Computed values

amorphous hafnium magnesium oxide (Mg/(Hf+Mg) = 0.33) / r2SCAN+rVV10 (remark: a learned potential made the glass) / harmonic lattice specific heat C_V at 500 K: 0.385 J/(g K) / harmonic lattice specific heat C_V at 600 K: 0.398 J/(g K)
amorphous As25Se60Te15 / r2SCAN+rVV10 (remark: a learned potential made the glass) / harmonic lattice specific heat C_V at 100 K: 0.215 J/(g K) / harmonic lattice specific heat C_V at 150 K: 0.250 J/(g K) / harmonic lattice specific heat C_V at 200 K: 0.267 J/(g K) / harmonic lattice specific heat C_V at 250 K: 0.275 J/(g K) / harmonic lattice specific heat C_V at 300 K: 0.280 J/(g K) / harmonic lattice specific heat C_V at 400 K: 0.285 J/(g K)